Computed values

Crystal	Space group	System	Functional	Result
Sn3Sr2BaO9	P4/mmm	+1.6% biaxial strain in the (001) plane	PBEsol	energy relative to the unstrained cell 6.541 meV/atom; mean in-plane stress, positive in tension 4.930 GPa
La2YLuO6	Pm	-3% uniaxial strain along [100]	PBE	electron effective mass 1.36 m_e